Simulation summary

At the HSE06+D3 level, MoLa3S6 (P2_1/m, monoclinic) shows a maximum local moment m_max of 1.43 Bohr magnetons and a μ_0M_s of 0.00 T.